First-principles data

With HSE06 on r2SCAN geometries, we obtain for Ga-doped Ge (Fd-3m, 8.1×10²⁰ cm⁻³, 1.85 at.% substitutional Ga) (periodic neutral impurities, r2SCAN lattice of the undoped host, spin-orbit coupling neglected, conduction band minimum taken at the L point) (remark: this method missed its lab check) a blue shift of the absorption edge of the undoped host at the same hole concentration in jellium of 0.656 eV, a m*_opt (undoped host + jellium, same hole concentration) of 0.293 m0 and an unscreened Drude plasma frequency of the pure host with equivalent jellium-compensated hole doping of 1.95 eV.

Calculations on Ge (Fd-3m) with Al on 0.781% of the Ge sites (3.4×10²⁰ cm⁻³) (periodic array of neutral dopants, at the undoped r2SCAN lattice, no spin-orbit coupling, conduction band edge taken at L) with r2SCAN meta-GGA (remark: the same calculation in HSE06 missed its lab check) yield a blue shift of the absorption edge of the undoped host at the same hole concentration in jellium of 0.425 eV, a m*_opt (undoped host + jellium, same hole concentration) of 0.267 m0 and an unscreened Drude plasma frequency of the pure host with equivalent jellium-compensated hole doping of 1.33 eV.

Calculations on crystalline InGaZnO4 (R3m) at a substitutional Hf doping level of 3.1×10²¹/cm³ (Zn-site fraction 25%) (crystalline, separate Ga and Zn layers, periodic dopants (q = 0), undoped r2SCAN cell, w/o SOC) with TASK on r2SCAN geometries (remark: the same calculation in HSE06 missed its lab check) yield an absorption-edge blueshift of the pristine host in the rigid-band approximation (RBA) at equivalent electron doping of 2.625 eV, a m*_opt (undoped host, rigid bands, same electron concentration) of 0.783 m0 and an unscreened Drude plasma frequency of the pure host with equivalent rigid-band electron doping of 3.29 eV.

With LAK on r2SCAN geometries, we obtain for InAs (F-43m) with Si on 3.7% of the In sites (6.6×10²⁰ cm⁻³) (periodic array of neutral dopants, at the undoped r2SCAN+rVV10 lattice, no spin-orbit coupling) (remark: the same calculation in HSE06 missed its lab check; the sampled k-points may miss some valleys) an optical gap widening in a charged cell of the undoped host with as many extra electrons and a uniform positive background of 1.323 eV, an electron optical effective mass (undoped host, same electron concentration, jellium background) of 0.253 m0 and an intraband plasma frequency of the pure host at equal electron doping with a homogeneous neutralizing background of 1.90 eV.

With r2SCAN meta-GGA, we obtain for GaN:O (P63mc, [O] = 2.7×10²¹ cm⁻³, 6.25% of N sites) (non-SOC calculation, ordered array of neutral impurities, host at its undoped r2SCAN lattice constants) (remark: the same calculation in HSE06 missed its lab check) an absorption-edge blueshift of the pristine host in the rigid-band approximation (RBA) at equivalent electron doping of 2.209 eV, a m*_opt (undoped host, rigid bands, same electron concentration) of 0.638 m0 and an unscreened Drude plasma frequency of the pure host with equivalent rigid-band electron doping of 2.44 eV.

Calculations on crystalline InGaZnO4 (R3m) at a substitutional Sn doping level of 1.4×10²¹/cm³ (Ga-site fraction 11.1%) (crystalline, separate Ga and Zn layers, periodic dopants (q = 0), undoped r2SCAN cell, w/o SOC) with TASK on r2SCAN geometries (remark: the same calculation in HSE06 missed its lab check) yield an absorption-edge blueshift of the pristine host in the rigid-band approximation (RBA) at equivalent electron doping of 1.265 eV, a m*_opt (undoped host, rigid bands, same electron concentration) of 0.476 m0 and an unscreened Drude plasma frequency of the pure host with equivalent rigid-band electron doping of 1.99 eV.

Calculations on InP (F-43m) with C on 3.7% of the P sites (7.3×10²⁰ cm⁻³) (periodic array of neutral dopants, at the undoped r2SCAN+rVV10 lattice, no spin-orbit coupling) with r2SCAN meta-GGA (remark: the same calculation in HSE06 missed its lab check) yield a blue shift of the absorption edge of 0.204 eV, a m*_opt (holes) of 0.531 m0 and a bare plasma frequency ω_p of 1.37 eV.

Calculations on Si-doped InP (F-43m, 7.3×10²⁰ cm⁻³, 3.7% of In sites substituted) (neutral dopant repeated periodically, cell clamped at the dopant-free r2SCAN+rVV10 lattice, SO coupling ignored) with HSE06 on r2SCAN geometries (remark: this method missed its lab check; the sampled k-points may miss some valleys) yield an optical gap widening in a charged cell of the undoped host with as many extra electrons and a uniform positive background of 1.085 eV, an electron optical effective mass (undoped host, same electron concentration, jellium background) of 0.271 m0 and an intraband plasma frequency of the pure host at equal electron doping with a homogeneous neutralizing background of 1.92 eV.

Calculations on H-doped β-Ga2O3 (C2/m, 1.67% of O sites substituted, 9.5×10²⁰ cm⁻³) (periodic supercell, dopant charge state q = 0, site next to 3 Ga (1 on tetrahedral sites), undoped r2SCAN cell parameters, site point group m, SOC not included) with LAK on r2SCAN geometries (remark: the same calculation in HSE06 missed its lab check; another form is close in energy, and other methods may prefer it) yield an absorption-edge blueshift of the pristine host in the rigid-band approximation (RBA) at equivalent electron doping of 1.027 eV, a m*_opt (undoped host, rigid bands, same electron concentration) of 0.427 m0 and an unscreened Drude plasma frequency of the pure host with equivalent rigid-band electron doping of 1.75 eV.

With r2SCAN meta-GGA, we obtain for Ge (Fd-3m) with Al on 3.12% of the Ge sites (1.4×10²¹ cm⁻³) (periodic array of neutral dopants, at the undoped r2SCAN lattice, no spin-orbit coupling, conduction band edge taken at L) (remark: the same calculation in HSE06 missed its lab check) a band-filling shift of the absorption edge for as many holes in the rigid bands of the dopant-free host of 0.923 eV, a Drude effective mass for an equal density of holes in the rigid bands of the undoped host of 0.316 m0 and a rigid-band unscreened plasma energy of the pristine host at equal hole density of 2.44 eV.

Calculations on InP (F-43m) with C on 1.56% of the P sites (3.1×10²⁰ cm⁻³) (periodic array of neutral dopants, at the undoped r2SCAN+rVV10 lattice, no spin-orbit coupling) with TASK on r2SCAN geometries (remark: the same calculation in HSE06 missed its lab check) yield a blue shift of the absorption edge of 0.127 eV, a m*_opt (holes) of 0.497 m0 and a bare plasma frequency ω_p of 0.923 eV.

Calculations on Ge (Fd-3m) with As on 0.781% of the Ge sites (3.4×10²⁰ cm⁻³) (periodic array of neutral dopants, at the undoped r2SCAN lattice, no spin-orbit coupling, conduction band edge taken at L) with r2SCAN meta-GGA (remark: the same calculation in HSE06 missed its lab check; the sampled k-points may miss some valleys) yield an optical gap widening in a charged cell of the undoped host with as many extra electrons and a uniform positive background of 0.370 eV, an electron optical effective mass (undoped host, same electron concentration, jellium background) of 0.145 m0 and an intraband plasma frequency of the pure host at equal electron doping with a homogeneous neutralizing background of 1.80 eV.

Calculations on GaAs (F-43m) with C on 3.7% of the As sites (8.1×10²⁰ cm⁻³) (periodic array of neutral dopants, at the undoped r2SCAN lattice, no spin-orbit coupling) with LAK on r2SCAN geometries (remark: the same calculation in HSE06 missed its lab check) yield a blue shift of the absorption edge of 0.144 eV, a m*_opt (holes) of 0.444 m0 and a bare plasma frequency ω_p of 1.59 eV.

With TASK on r2SCAN geometries, we obtain for GaAs (F-43m) with S on 6.25% of the As sites (1.4×10²¹ cm⁻³) (periodic array of neutral dopants, at the undoped r2SCAN lattice, no spin-orbit coupling) (remark: the same calculation in HSE06 missed its lab check; the sampled k-points may miss some valleys) an optical gap widening in a charged cell of the undoped host with as many extra electrons and a uniform positive background of 0.876 eV, an electron optical effective mass (undoped host, same electron concentration, jellium background) of 0.237 m0 and an intraband plasma frequency of the pure host at equal electron doping with a homogeneous neutralizing background of 2.83 eV.

With HSE06 on r2SCAN geometries, we obtain for Be-doped InAs (F-43m, 5.6×10²⁰ cm⁻³, 3.12% of In sites substituted) (neutral dopant repeated periodically, cell clamped at the dopant-free r2SCAN+rVV10 lattice, SO coupling ignored) (remark: this method missed its lab check) a band-filling shift of the absorption edge for as many holes in the rigid bands of the dopant-free host of 0.387 eV, a Drude effective mass for an equal density of holes in the rigid bands of the undoped host of 0.450 m0 and a rigid-band unscreened plasma energy of the pristine host at equal hole density of 1.30 eV.

With r2SCAN meta-GGA, we obtain for B-doped Ge (Fd-3m, 3.12 at.% substitutional B, 1.4×10²¹ cm⁻³) (periodic neutral impurities, r2SCAN lattice of the undoped host, spin-orbit coupling neglected, conduction band minimum taken at the L point) (remark: the same calculation in HSE06 missed its lab check) a blue shift of the absorption edge of 0.855 eV, a m*_opt (holes) of 0.323 m0 and a bare plasma frequency ω_p of 2.42 eV.

With LAK on r2SCAN geometries, we obtain for SnO2 (P42/mnm) with As on 4.17% of the Sn sites (1.1×10²¹ cm⁻³) (periodic array of neutral dopants, at the undoped r2SCAN lattice, no spin-orbit coupling) (remark: the same calculation in HSE06 missed its lab check) an absorption-edge blueshift of the pristine host in the rigid-band approximation (RBA) at equivalent electron doping of 1.445 eV, a m*_opt (undoped host, rigid bands, same electron concentration) of 0.408 m0 and an unscreened Drude plasma frequency of the pure host with equivalent rigid-band electron doping of 1.97 eV.

Calculations on B-doped Ge (Fd-3m, 2.0×10²⁰ cm⁻³, 0.463 at.% substitutional B) (periodic neutral impurities, r2SCAN lattice of the undoped host, spin-orbit coupling neglected, conduction band minimum taken at the L point) with TASK on r2SCAN geometries (remark: the same calculation in HSE06 missed its lab check) yield a blue shift of the absorption edge of 0.318 eV, a m*_opt (holes) of 0.240 m0 and a bare plasma frequency ω_p of 1.08 eV.

Calculations on Se-doped InP (F-43m, 7.3×10²⁰ cm⁻³, 3.7% of P sites substituted) (neutral dopant repeated periodically, cell clamped at the dopant-free r2SCAN+rVV10 lattice, SO coupling ignored) with TASK on r2SCAN geometries (remark: the same calculation in HSE06 missed its lab check) yield an absorption-edge blueshift of the pristine host in the rigid-band approximation (RBA) at equivalent electron doping of 0.842 eV, a m*_opt (undoped host, rigid bands, same electron concentration) of 0.289 m0 and an unscreened Drude plasma frequency of the pure host with equivalent rigid-band electron doping of 1.86 eV.

Calculations on SnO2 (P42/mnm) doped on the Sn site at an atomic ratio Nb/(Nb + Sn) = 2.08% (5.7×10²⁰ cm⁻³) (non-SOC calculation, ordered array of neutral impurities, host at its undoped r2SCAN lattice constants) with r2SCAN meta-GGA (remark: the same calculation in HSE06 missed its lab check; dopant states pin the Fermi level, so the carrier count is an estimate) yield an absorption-edge blueshift of the pristine host in the rigid-band approximation (RBA) at equivalent electron doping of 0.956 eV, a m*_opt (undoped host, rigid bands, same electron concentration) of 0.335 m0 and an unscreened Drude plasma frequency of the pure host with equivalent rigid-band electron doping of 1.44 eV.

Calculations on β-Ga2O3 (C2/m) with H on 2.78% of the O sites (1.6×10²¹ cm⁻³) (periodic array of neutral dopants, site beside 3 Ga (1 of them tetrahedral), at the undoped r2SCAN lattice, site symmetry m, no spin-orbit coupling) with r2SCAN meta-GGA (remark: the same calculation in HSE06 missed its lab check; another form is close in energy, and other methods may prefer it) yield an absorption-edge blueshift of the pristine host in the rigid-band approximation (RBA) at equivalent electron doping of 1.370 eV, a m*_opt (undoped host, rigid bands, same electron concentration) of 0.485 m0 and an unscreened Drude plasma frequency of the pure host with equivalent rigid-band electron doping of 2.12 eV.

Calculations on Ge (Fd-3m) with Ga on 0.463% of the Ge sites (2.0×10²⁰ cm⁻³) (periodic array of neutral dopants, at the undoped r2SCAN lattice, no spin-orbit coupling, conduction band edge taken at L) with TASK on r2SCAN geometries (remark: the same calculation in HSE06 missed its lab check) yield a blue shift of the absorption edge of 0.317 eV, a m*_opt (holes) of 0.239 m0 and a bare plasma frequency ω_p of 1.08 eV.

Calculations on Bi-doped Ge (Fd-3m, 8.1×10²⁰ cm⁻³, 1.85 at.% substitutional Bi) (periodic neutral impurities, r2SCAN lattice of the undoped host, spin-orbit coupling neglected, conduction band minimum taken at the L point) with HSE06 on r2SCAN geometries (remark: this method missed its lab check; the sampled k-points may miss some valleys) yield an optical gap widening in a charged cell of the undoped host with as many extra electrons and a uniform positive background of 0.474 eV, an electron optical effective mass (undoped host, same electron concentration, jellium background) of 0.175 m0 and an intraband plasma frequency of the pure host at equal electron doping with a homogeneous neutralizing background of 2.53 eV.

Calculations on InAs (F-43m) with Se on 6.25% of the As sites (1.1×10²¹ cm⁻³) (periodic array of neutral dopants, at the undoped r2SCAN+rVV10 lattice, no spin-orbit coupling) with r2SCAN meta-GGA (remark: the same calculation in HSE06 missed its lab check; the sampled k-points may miss some valleys) yield an optical gap widening in a charged cell of the undoped host with as many extra electrons and a uniform positive background of 1.555 eV, an electron optical effective mass (undoped host, same electron concentration, jellium background) of 0.256 m0 and an intraband plasma frequency of the pure host at equal electron doping with a homogeneous neutralizing background of 2.45 eV.